compound, symmetry, theory, formation energy from the elements [eV per atom], experimental value
trigonal Pd₃Pb₄, P3̄m1, r2SCAN+rVV10, -0.20, -
trigonal Y₂O₂Te, P3̄m1, hybrid DFT (HSE06), -3.05, -
tetragonal YBiO₂Cl₂, P4/nmm, r2SCAN+D4, -2.48, -
tetragonal Ni₁₂Sn₃Te₂, I4mm, DFT (r2SCAN), -0.14, -
BaSr2Pd3, Cmcm, r2SCAN+rVV10, -0.57, -
NaCl-type ScAs, -, r2SCAN+rVV10, -1.61, "formation enthalpy -272.7 kJ/mol, or -1.413 eV/atom (NaCl type, 298 K)"
tetragonal SrHf₂Pd₂, I4/mmm, DFT (r2SCAN), -0.54, -
rhombohedral Sr₂Ir₃Ga, R3̄m, DFT (r2SCAN), -0.41, -